{"formula": "Ca2ZrO4", "sg": "Pbam", "xc": "G0W0@r2SCAN", "calculated band gap by G0W0 [eV]": 6.24}